PBEsol on HSE06 geometries predicts that Tc_Ge in tetragonal GeO₂ (charge 0, spin 3/2, about D2h symmetry) has a spin population summed over all Ge atoms of 0.07 electrons, a spin population summed over all O atoms of 0.73 electrons and a spin population summed over all Tc atoms of 2.19 electrons.